formula; space group; theory; calculated smallest direct gap [eV]
GeZnO2; Pmc21; HSEsol; 3.001
tetragonal CsGeBrI2; P4/mmm, no. 123; r²SCAN; 0.558